{"formula": "Li2Mg3BeIn2Te8", "sg": "P1, no. 1", "xc": "r²SCAN+rVV10", "atomic volume [Å³ per atom]": 31.5}
{"formula": "Mg3CdS4", "sg": "Pm-3m, no. 221", "case": "(310) surface", "xc": "r²SCAN+rVV10", "surface formation energy [J m-2]": 0.76}
{"formula": "FrDySe2", "sg": "R-3m, no. 166", "xc": "r²SCAN+rVV10", "atomic volume [Å³ per atom]": 32.6}
{"formula": "tetragonal Mo2B", "sg": "I4/mcm", "case": "(211) surface", "xc": "r²SCAN", "workfunction [eV]": 4.69}
{"formula": "Y3Ir2In3", "sg": "P-62m, no. 189", "xc": "r²SCAN", "bulk elastic modulus [GPa]": 92}
{"formula": "EuMg8Hg23Te32", "sg": "P-42m", "xc": "r²SCAN+rVV10", "remark": "the magnetic order is undecided", "max. atomic moment [Bohr magnetons]": 6.85, "Js [T]": 0.04, "FM stabilisation energy against the most favourable competing order [meV per magnetic atom]": 2}
{"formula": "Sr3ONF", "sg": "Pnma, no. 62", "xc": "HSE", "magnetic moment [μ_B/atom]": 0.00}
{"formula": "TaS2Br2", "sg": "C2/m, no. 12", "xc": "r²SCAN+rVV10", "magnetic moment [μ_B/atom]": 0.00}